triniobium aluminide (Nb3Al) [Pm-3n, no. 223], isolated [110] nanowire with a diameter of 0.86 nm, made, 24-atom Al6Nb18 repeat unit, axial transport at 300 K, atomic-sphere projection by DFT-r2SCAN (remark: magnetic here, unlike the bulk, perhaps spuriously; functionals differ widely on its moments) → ballistic conductance fraction at undercoordinated sites 93.0 %